Calculated properties

rhombohedral B₃₆CSi₉Sr₃ (space group R3m, rhombohedral) by r2SCAN => hydrostatic piezoelectric coefficient 0.0 pC/N, least principal strain coefficient in a field along the polar axis 0.0 pC/N, largest piezoelectric shear coefficient 0.1 pC/N, largest coupling of a shear thickness vibration 0.0 %
wurtz-stannite Ag₂CdGeS₄ by r2SCAN => hydrostatic piezoelectric coefficient 0.7 pC/N, least principal strain coefficient in a field along the polar axis -7.2 pC/N, largest piezoelectric shear coefficient 16.9 pC/N, largest coupling of a shear thickness vibration 5.7 %
orthorhombic CaN₄Nd₂Zr (space group Fmm2, orthorhombic) by r2SCAN => hydrostatic piezoelectric coefficient 8.7 pC/N, least principal strain coefficient in a field along the polar axis -10.8 pC/N, largest piezoelectric shear coefficient 60.8 pC/N, largest coupling of a shear thickness vibration 34.4 %
Mg2GaSbN4 (space group Pmn21) by r2SCAN => hydrostatic piezoelectric coefficient 0.7 pC/N, least principal strain coefficient in a field along the polar axis -4.1 pC/N, largest piezoelectric shear coefficient 9.4 pC/N, largest coupling of a shear thickness vibration 8.0 %
orthorhombic Cd₄S₅Zn (space group Cmc2₁, orthorhombic) by r2SCAN => hydrostatic piezoelectric coefficient 0.1 pC/N, least principal strain coefficient in a field along the polar axis -4.32 pC/N, largest piezoelectric shear coefficient 12.0 pC/N, largest coupling of a shear thickness vibration 4.2 %
hexagonal GaLuO₃ (space group P6₃cm, hexagonal) by r2SCAN => hydrostatic piezoelectric coefficient 0.079 pC/N, least principal strain coefficient in a field along the polar axis -0.2 pC/N, largest piezoelectric shear coefficient 0.7 pC/N, largest coupling of a shear thickness vibration 0.1 %
BaZnGeSe4 (space group Ama2) by r2SCAN => hydrostatic piezoelectric coefficient 2.8 pC/N, least principal strain coefficient in a field along the polar axis 0.1 pC/N, largest piezoelectric shear coefficient 7.7 pC/N, largest coupling of a shear thickness vibration 0.9 %
cadmium(II) telluride (CdTe) by r2SCAN+rVV10 => hydrostatic piezoelectric coefficient 0.0 pC/N, largest piezoelectric shear coefficient 4.51 pC/N, largest coupling of a shear thickness vibration 0.4 %
cubic beryllium telluride (BeTe) (space group F4̄3m, cubic) by r2SCAN+rVV10 => hydrostatic piezoelectric coefficient 0.0 pC/N, largest piezoelectric shear coefficient 4.2 pC/N, largest coupling of a shear thickness vibration 1.3 %
zinc telluride (ZnTe) by r2SCAN+rVV10 => hydrostatic piezoelectric coefficient 0.0 pC/N, largest piezoelectric shear coefficient 1.62 pC/N, largest coupling of a shear thickness vibration 0.1 %
tetragonal BeCd₃S₄ (space group I4̄2m, tetragonal) by r2SCAN => hydrostatic piezoelectric coefficient 0.0 pC/N, largest piezoelectric shear coefficient 7.87 pC/N, largest coupling of a shear thickness vibration 2.5 %
orthorhombic Ga₆La₄O₁₅ (space group Ima2, orthorhombic) by r2SCAN => hydrostatic piezoelectric coefficient 1.0 pC/N, least principal strain coefficient in a field along the polar axis -0.54 pC/N, largest piezoelectric shear coefficient 25.8 pC/N, largest coupling of a shear thickness vibration 9.3 %
orthorhombic CdGeLi₂O₄ (space group Pmn2₁, orthorhombic) by r2SCAN => hydrostatic piezoelectric coefficient 0.7 pC/N, least principal strain coefficient in a field along the polar axis -5.6 pC/N, largest piezoelectric shear coefficient 16.7 pC/N, largest coupling of a shear thickness vibration 14.6 %
Ca2BeSi2O7 (space group P-421m) by r2SCAN => hydrostatic piezoelectric coefficient 0.0 pC/N, largest piezoelectric shear coefficient 10.0 pC/N, largest coupling of a shear thickness vibration 6.0 %
Ag2ZnSiO4 (space group Pc) by r2SCAN+rVV10 => hydrostatic piezoelectric coefficient 1.6 pC/N, largest piezoelectric shear coefficient 29.2 pC/N, largest coupling of a shear thickness vibration 14.9 %
hexagonal CaOSeZn (space group P6₃mc, hexagonal) by r2SCAN => hydrostatic piezoelectric coefficient 3.0 pC/N, least principal strain coefficient in a field along the polar axis -5.4 pC/N, largest piezoelectric shear coefficient 17.0 pC/N, largest coupling of a shear thickness vibration 8.5 %
tetragonal MgS₂Zn (space group P4̄m2, tetragonal) by r2SCAN+rVV10 => hydrostatic piezoelectric coefficient 0.0 pC/N, largest piezoelectric shear coefficient 7.9 pC/N, largest coupling of a shear thickness vibration 3.3 %
orthorhombic Ba₂Lu₂O₅ (space group Ima2, orthorhombic) by r2SCAN => hydrostatic piezoelectric coefficient 3.2 pC/N, least principal strain coefficient in a field along the polar axis -3.6 pC/N, largest piezoelectric shear coefficient 9.7 pC/N, largest coupling of a shear thickness vibration 2.5 %, sensing figure of a clamped film 5.0 GV/m
orthorhombic Al₂InN₃ (space group Cmc2₁, orthorhombic) by r2SCAN => hydrostatic piezoelectric coefficient 0.7 pC/N, least principal strain coefficient in a field along the polar axis -2.7 pC/N, largest piezoelectric shear coefficient 7.6 pC/N, largest coupling of a shear thickness vibration 6.7 %
wurtzite magnesium selenide by r2SCAN+rVV10 => hydrostatic piezoelectric coefficient 0.8 pC/N, least principal strain coefficient in a field along the polar axis -5.2 pC/N, largest piezoelectric shear coefficient 14.8 pC/N, largest coupling of a shear thickness vibration 6.8 %
stannite-type CuGaS₄Zn₂ by r2SCAN => hydrostatic piezoelectric coefficient 0.0 pC/N, largest piezoelectric shear coefficient 2.3 pC/N, largest coupling of a shear thickness vibration 0.3 %
Mg2GaPN4 (space group Pmn21) by r2SCAN => hydrostatic piezoelectric coefficient 0.1 pC/N, least principal strain coefficient in a field along the polar axis -3.66 pC/N, largest piezoelectric shear coefficient 7.7 pC/N, largest coupling of a shear thickness vibration 7.7 %
MgZrO3 (space group R3c) by r2SCAN => hydrostatic piezoelectric coefficient 3.6 pC/N, least principal strain coefficient in a field along the polar axis 1.1 pC/N, largest piezoelectric shear coefficient 9.3 pC/N, largest coupling of a shear thickness vibration 3.3 %
Cd5OS4 (space group I-4) by r2SCAN+rVV10 => hydrostatic piezoelectric coefficient 0.0 pC/N, largest piezoelectric shear coefficient 18.9 pC/N, largest coupling of a shear thickness vibration 9.09 %